Simulation summary

crystal; space group; method; result
2H-CrSe₂; -; r²SCAN+rVV10; "number of electrons in occupied 3d states per Cr atom 5.0; DOS-weighted average of E − E_VBM over occupied Cr 3d states -2.01 eV; number of electrons in occupied 4p states per Se atom 4.3; DOS-weighted average of E − E_VBM over occupied Se 4p states -2.82 eV"
MgO₄PdZn; Imma; DFT-r2SCAN; "number of electrons in occupied 3d states per Zn atom 9.9; DOS-weighted average of E − E_VBM over occupied Zn 3d states -4.80 eV; number of electrons in occupied 4d states per Pd atom 7.9; DOS-weighted average of E − E_VBM over occupied Pd 4d states -3.92 eV; number of electrons in occupied 2p states per O atom 5.1; DOS-weighted average of E − E_VBM over occupied O 2p states -3.09 eV"
C₁₄H₁₈Br₄GeN₂; Cmce; r²SCAN+rVV10; "number of electrons in occupied 2p states per N atom 3.3; DOS-weighted average of E − E_VBM over occupied N 2p states -5.20 eV; number of electrons in occupied 1s states per H atom 0.7; DOS-weighted average of E − E_VBM over occupied H 1s states -5.21 eV; number of electrons in occupied 4s states per Ge atom 1.2; DOS-weighted average of E − E_VBM over occupied Ge 4s states -9.15 eV"
LiMn₂O₆Sb; R3; r²SCAN+U; "number of electrons in occupied 3d states per Mn atom 4.9; DOS-weighted average of E − E_VBM over occupied Mn 3d states -3.74 eV; number of electrons in occupied 5s states per Sb atom 0.7; DOS-weighted average of E − E_VBM over occupied Sb 5s states -9.01 eV; number of electrons in occupied 5p states per Sb atom 1.0; DOS-weighted average of E − E_VBM over occupied Sb 5p states -5.83 eV"
RuO4; C2/c; r²SCAN+rVV10; "number of electrons in occupied 4d states per Ru atom 5.0; DOS-weighted average of E − E_VBM over occupied Ru 4d states -4.93 eV; number of electrons in occupied 2p states per O atom 4.5; DOS-weighted average of E − E_VBM over occupied O 2p states -1.75 eV"
Se₆V₂W; C2/m; r²SCAN+rVV10; "number of electrons in occupied 3d states per V atom 3.8; centre of gravity of the occupied V 3d states with respect to the Fermi energy -2.30 eV; number of electrons in occupied 5d states per W atom 4.9; centre of gravity of the occupied W 5d states with respect to the Fermi energy -3.40 eV; number of electrons in occupied 4p states per Se atom 4.3; centre of gravity of the occupied Se 4p states with respect to the Fermi energy -3.41 eV"
InRhSn; I4/mmm; DFT-r2SCAN; "number of electrons in occupied 5s states per Sn atom 1.3; centre of gravity of the occupied Sn 5s states with respect to the Fermi energy -7.75 eV; number of electrons in occupied 5p states per Sn atom 2.4; centre of gravity of the occupied Sn 5p states with respect to the Fermi energy -3.52 eV"
Al₂MgSr₂; Immm; DFT-r2SCAN; "number of electrons in occupied 3p states per Al atom 3.0; centre of gravity of the occupied Al 3p states with respect to the Fermi energy -1.70 eV"
Cu₂F₈Zr; I222; r²SCAN+U; "number of electrons in occupied 3d states per Cu atom 9.1; DOS-weighted average of E − E_VBM over occupied Cu 3d states -2.29 eV; number of electrons in occupied 4d states per Zr atom 1.4; DOS-weighted average of E − E_VBM over occupied Zr 4d states -3.63 eV; number of electrons in occupied 2p states per F atom 5.6; DOS-weighted average of E − E_VBM over occupied F 2p states -2.42 eV"
AgSeS; P2/m; DFT-r2SCAN; "number of electrons in occupied 4d states per Ag atom 9.7; centre of gravity of the occupied Ag 4d states with respect to the Fermi energy -4.19 eV; number of electrons in occupied 4p states per Se atom 4.3; centre of gravity of the occupied Se 4p states with respect to the Fermi energy -3.65 eV; number of electrons in occupied 3p states per S atom 4.4; centre of gravity of the occupied S 3p states with respect to the Fermi energy -3.80 eV"
GdH₉Re; P6₃/mmc; DFT-r2SCAN; "number of electrons in occupied 1s states per H atom 1.1; DOS-weighted average of E − E_VBM over occupied H 1s states -6.19 eV"
Al₂S₃; Fddd; DFT-r2SCAN; "number of electrons in occupied 3p states per Al atom 1.7; number of electrons in occupied 3p states per S atom 4.7; DOS-weighted average of E − E_VBM over occupied S 3p states -2.56 eV"